First-principles data

C replacing O, plus added H, near the interface of an amorphous Al<sub>2</sub>O<sub>3</sub> layer on amorphous InGaZnO<sub>4</sub>, 6.3 Å from interface 2 on the amorphous InGaZnO<sub>4</sub> side / hybrid DFT (HSE06) (remark: one site in one model; one charge is only metastable; the passivant doesn't stay bonded at the defect; includes a wider rearrangement of the stack; an unsure charge correction; this method missed its lab check) / Fermi level above the amorphous InGaZnO<sub>4</sub> VBM at which charge states +5 and +4 have equal formation energy 5.81 eV
O-vacancy defect with NH added, near the a-SiO<sub>2</sub>/a-InGaZnO<sub>4</sub> heterointerface, 0.3 Å from interface 1 on the amorphous SiO<sub>2</sub> side / hybrid DFT (HSE06) (remark: one site in one model; the passivant doesn't stay bonded at the defect; includes a wider rearrangement of the stack; an unsure charge correction; this method missed its lab check) / Fermi level above the amorphous InGaZnO<sub>4</sub> VBM at which charge states +6 and +3 have equal formation energy 1.03 eV